Simulation summary

formula & system & method & remark & result \\
\hline
an isolated pair of neutral Br and Mo atoms & lowest electronic state found, relative to the separate atoms & scalar-relativistic r²SCAN & not checked against measurements & interaction potential at an internuclear distance of 2.2 Å -2.928 eV \\
an isolated pair of neutral Ti and Rh atoms & lowest electronic state found, relative to the separate atoms & scalar-relativistic LDA & not checked against measurements & interaction potential at an internuclear distance of 1.2 Å 30.17 eV; interaction potential at an internuclear distance of 1.3 Å 14.25 eV; interaction potential at an internuclear distance of 1.4 Å 4.522 eV; interaction potential at an internuclear distance of 1.5 Å -1.211 eV; interaction potential at an internuclear distance of 1.6 Å -4.447 eV; interaction potential at an internuclear distance of 1.8 Å -6.929 eV \\
an isolated pair of neutral Be and Xe atoms & lowest electronic state found, relative to the separate atoms & scalar-relativistic PBE0 & not checked against measurements & interaction potential at an internuclear distance of 0.4 Å 895.1 eV; interaction potential at an internuclear distance of 0.45 Å 671.3 eV; interaction potential at an internuclear distance of 0.5 Å 511.9 eV; interaction potential at an internuclear distance of 0.6 Å 306.7 eV; interaction potential at an internuclear distance of 0.7 Å 190.9 eV; interaction potential at an internuclear distance of 0.8 Å 124.8 eV \\
Mn–Pd pair (neutral atoms, isolated) & most stable electronic state found, E = 0 for the dissociated atoms & scalar-relativistic CCSD(T) & not checked against measurements; less sure, as one determinant describes the pair poorly & interaction potential at an internuclear distance of 1.6 Å 6.551 eV \\
Mn–Kr pair (neutral atoms, isolated) & most stable electronic state found, E = 0 for the dissociated atoms & scalar-relativistic CCSD(T) & not checked against measurements; less sure, as one determinant describes the pair poorly & interaction potential at an internuclear distance of 1.5 Å 17.43 eV \\
Zn–Ta pair (neutral atoms, isolated) & most stable electronic state found, E = 0 for the dissociated atoms & scalar-relativistic LDA & not checked against measurements & interaction potential at an internuclear distance of 0.35 Å 7703.7 eV; interaction potential at an internuclear distance of 0.4 Å 5185.7 eV; interaction potential at an internuclear distance of 0.45 Å 3619.6 eV; interaction potential at an internuclear distance of 0.5 Å 2595.4 eV; interaction potential at an internuclear distance of 0.6 Å 1384.3 eV; interaction potential at an internuclear distance of 0.7 Å 750.8 eV \\
Sn–Xe pair (neutral atoms, isolated) & most stable electronic state found, E = 0 for the dissociated atoms & scalar-relativistic r²SCAN & not checked against measurements & interaction potential at an internuclear distance of 2.4 Å 1.765 eV; interaction potential at an internuclear distance of 2.6 Å 0.684 eV; interaction potential at an internuclear distance of 2.8 Å 0.176 eV; interaction potential at an internuclear distance of 3 Å -0.042 eV; interaction potential at an internuclear distance of 3.25 Å -0.125 eV \\
Se–Sr pair (neutral atoms, isolated) & most stable electronic state found, E = 0 for the dissociated atoms & scalar-relativistic LDA & not checked against measurements & interaction potential at an internuclear distance of 0.3 Å 8239.2 eV; interaction potential at an internuclear distance of 0.35 Å 5568.3 eV; interaction potential at an internuclear distance of 0.4 Å 3856.4 eV; interaction potential at an internuclear distance of 0.45 Å 2759.3 eV; interaction potential at an internuclear distance of 0.5 Å 2047.2 eV; interaction potential at an internuclear distance of 0.6 Å 1119.3 eV \\
O–Mo pair (neutral atoms, isolated) & most stable electronic state found, E = 0 for the dissociated atoms & scalar-relativistic LDA & not checked against measurements & interaction potential at an internuclear distance of 0.45 Å 916.4 eV; interaction potential at an internuclear distance of 0.5 Å 680.0 eV; interaction potential at an internuclear distance of 0.6 Å 381.1 eV; interaction potential at an internuclear distance of 0.7 Å 209.6 eV; interaction potential at an internuclear distance of 0.8 Å 114.0 eV; interaction potential at an internuclear distance of 0.9 Å 61.41 eV \\
Ca–Ni pair (neutral atoms, isolated) & most stable electronic state found, E = 0 for the dissociated atoms & scalar-relativistic LDA & not checked against measurements & interaction potential at an internuclear distance of 0.5 Å 1040.7 eV; interaction potential at an internuclear distance of 0.6 Å 540.0 eV; interaction potential at an internuclear distance of 0.7 Å 290.4 eV; interaction potential at an internuclear distance of 0.8 Å 165.1 eV; interaction potential at an internuclear distance of 0.9 Å 97.84 eV; interaction potential at an internuclear distance of 1 Å 58.60 eV \\
an isolated pair of neutral F and Xe atoms & lowest electronic state found, relative to the separate atoms & scalar-relativistic CCSD(T) & not checked against measurements & interaction potential at an internuclear distance of 1.1 Å 48.77 eV; interaction potential at an internuclear distance of 1.2 Å 29.65 eV; interaction potential at an internuclear distance of 1.3 Å 18.10 eV; interaction potential at an internuclear distance of 1.4 Å 11.08 eV; interaction potential at an internuclear distance of 1.5 Å 6.760 eV; interaction potential at an internuclear distance of 1.6 Å 4.056 eV \\
Rh–Lu pair (neutral atoms, isolated) & most stable electronic state found, E = 0 for the dissociated atoms & scalar-relativistic MP2 & not checked against measurements; far from CCSD(T), as second order isn't enough & interaction potential at an internuclear distance of 1.8 Å -4.132 eV; interaction potential at an internuclear distance of 2 Å -6.038 eV \\